| crystal | case | theory | dTS(C–S) of the bond cleaved in the reaction [Å] | lower limit of the transition-state imaginary frequency [1/cm] |
|---|---|---|---|---|
| clean NiAl(110) | reaction BuSH → SH* + C4H9* (BuSH = butanethiol), lateral cell area: 0.92 nm² | r2SCAN+rVV10 | 2.66 | 131 |